Task: estimate the HSE06 hybrid DFT result for rhombohedral Pb4SnSTe4 (#166) ((10-10) in-plane biaxial strain of +1%).
Answer: cell volume per atom 33 Å3/atom

Task: estimate the MS-B86bl result for rhombohedral Au2GeSb (#166).
Answer: density of states N(E) averaged over approximately EF ± 0.2 eV 0.421 states/eV per atom and mean carrier speed at the Fermi energy 10.88 10⁵ m/s

Task: estimate the GGA-PBEsol result for hexagonal LaCaNi4In2 (#187).
Answer: softest optical mode frequency at q = 0 (negative if unstable) 49.44 1/cm, phonon contribution to the basal-plane electrical resistivity at 300 K 16.45 uOhm cm, e-ph resistivity at 300 K (I ∥ c) 41.55 uOhm cm, electron-phonon coupling constant λ 0.353 and electron mean free path at 300 K 5.974 nm

Task: estimate the GGA-PBEsol result for L11 PtPd (#166).
Answer: elastic Debye temperature θD 277.2 K

Task: estimate the GGA-PBEsol result for tetragonal cobalt disilicide (#140).
Answer: density of states N(E) averaged over approximately EF ± 0.4 eV 0.360 states/eV per atom

Task: estimate the HSE06 hybrid DFT result for Mg2AgInSe4 (I-42m).
Answer: theoretical lowest direct band-gap energy E_dir 2.196 eV

Q: What does SCAN give for hexagonal Ti6CuTe2 (#189)?
A: The cell volume per atom is 17 Å3/atom.

Task: estimate the GGA-PBEsol result for tetragonal CuIn3N2S2 (#115).
Answer: softest optical mode frequency at q = 0 (negative if unstable) 61.79 1/cm

Q: What does HSE06 hybrid DFT give for cubic MgIn3O (#221)?
A: The density of states N(E) averaged over approximately EF ± 0.2 eV is 0.316 states/eV per atom, the c11 is 48.79 GPa, the c12 is 49.19 GPa and the c44 is -8.54 GPa.

Q: What does DFT-LDA give for trigonal SrCa2As2 (#164)?
A: The softest optical mode frequency at q = 0 (negative if unstable) is 99.15 1/cm.

Q: What does GGA-PBEsol give for W2Ir3Zn (P4/mmm)?
A: The electron-phonon resistivity at 300 K is 9 uOhm cm.

Task: estimate the HSE06 hybrid DFT result for trigonal Au2CrO2 (#164) ((0001) in-plane biaxial strain of +1%).
Answer: spin polarisation in the vicinity of the Fermi level 74.71 %, maximum local spin moment 2.600 μB, elastic strain energy 2.124 meV atom⁻¹ and average in-plane stress (σxx + σyy)/2 (tensile > 0) 2.640 GPa